Simulation summary

With r2SCAN, we obtain for tetragonal barium manganese arsenide (BaMn2As2) (I4/mmm) a V/N of 23.6 Å³ per atom.